Calculated properties

Crystal	System	Method	Cr self-force constant along the softest principal axis [eV/Å²]	on-site force constant of Cr along the intermediate principal axis [eV/Å²]	on-site force constant of Cr along the stiffest direction [eV/Å²]
4H-SiC	interstitial chromium atom (Cr_i), 4H polytype, charge +1, 1 unpaired electron	r2SCAN	22.0	32.2	32.2